DFT results

Mg3AuZn2 (Cmmm) by r2SCAN => free-carrier plasma frequency 8.00 eV, Fermi-surface rms average of vF 12.3 ×10⁵ m/s, λ × ρ0 9.86 ×10⁻¹⁶ Ω m², lowest Drude plasma frequency 7.97 eV, ωp,max 8.04 eV, resistivity × MFP along the best axis 9.74 ×10⁻¹⁶ Ω m²
ZrNbMoIr (F-43m) by r2SCAN => free-carrier plasma frequency 3.56 eV, Fermi-surface rms average of vF 5.38 ×10⁵ m/s, λ × ρ0 22.6 ×10⁻¹⁶ Ω m²